* V4OF11 (C2, monoclinic): r²SCAN with spin–orbit coupling magnetic polarization J (spin only) 0.41 T
* C18H16CdN14O2 (P-1): r²SCAN+rVV10 theoretical band gap 3.55 eV
* Ga2IrY8 (C2/m, monoclinic): r2SCAN ε2^inter(3 eV) 11, ε2^inter(5 eV) 6.0
* Gd(SO4)(OH) (P21/c): r2SCAN maximum integrated spin magnetization within an atomic sphere 6.88 Bohr magnetons, energy difference E_non-AM − EAM between the most stable non-altermagnetic and altermagnetic orders -0.6 meV per magnetic atom
* ZnAlF5·2H2O (Imma, orthorhombic): r2SCAN H 1s PDOS per atom integrated over occupied states 0.3, centroid of the occupied H 1s PDOS (E_VBM = 0) -6.27 eV, F 2p PDOS per atom integrated over occupied states 5.7, centroid of the occupied F 2p PDOS (E_VBM = 0) -2.82 eV
* Zr3NiRh2Zn3 (P-62m): r2SCAN absolute value of the nuclear quadrupole coupling constant of nickel 3.06 MHz, maximum nickel nuclear quadrupole resonance (NQR) frequency 1.53 MHz, Vzz at the Rh nucleus 11.9 ×10²¹ V/m², Rh-site field-gradient asymmetry parameter 0.00, Vzz at the Zn nucleus 0.56 ×10²¹ V/m², Zn-site field-gradient asymmetry parameter 0.39
* SrAlF5 (strontium pentafluoroaluminate) (I4/m, tetragonal): r2SCAN heat of formation -4.05 eV per atom
* orthorhombic calcium silicon nitride: r²SCAN shifted to the HSE06 gap refractive index along the a axis at 589 nm 2.16, n (E ∥ b, λ = 589 nm) 2.14, nc(589 nm) 2.14
* Mo3TlO8 (C2/m, monoclinic): HSE06 theoretical band gap 2.26 eV
* LaSrPS (R3m, rhombohedral): r²SCAN+rVV10 shifted to the HSE06 gap refractive index in the long-wavelength limit 2.68, high-frequency dielectric constant 7.20, n(589 nm) 3.26, optical anisotropy Δn in the long-wavelength limit 0.108, birefringence Δn at 589 nm 0.055, E_onset (direct absorption, α = 1/μm) 1.76 eV
* Ta2OTe4Br10 (P-1, triclinic): r²SCAN+rVV10 absolute value of the nuclear quadrupole coupling constant of oxygen 0.892 MHz, maximum oxygen nuclear quadrupole resonance (NQR) frequency 0.254 MHz
* ZrHf2Sc3 (P21/m, monoclinic): r2SCAN Fermi-level DOS including spin-orbit effects 1.32 per eV per atom, E_coh (SOC) 4.93 eV per atom